DFT results

LiTi2Te4 (space group Fd-3m, No. 227) by PBE => volume 27.7 Å³ per atom
CoNi2Si6 (space group I4/mmm, No. 139), under uniaxial strain of +2% in the [100] direction by revPBE => volume 13.4 Å³ per atom
In2Sb2S3Te3 (space group Cm, No. 8) by PET-OMat-S (machine-learned potential) => volume 31.1 Å³ per atom
LiHf5 (space group P-62m) by r2SCAN => volume 21.4 Å³ per atom